r2SCAN gives ZnPd3La2As4 [P-4m2, tetragonal] an electrons per atom (filled shells, Zn 3d) of 10, a band centre from the Fermi level (filled shells, Zn 3d) of -8.08 eV, an electrons per atom (filled shells, As 4s) of 1.6, a band centre from the Fermi level (filled shells, As 4s) of -11.64 eV, an electrons per atom (filled shells, As 4p) of 3.7 and a band centre from the Fermi level (filled shells, As 4p) of -3.96 eV.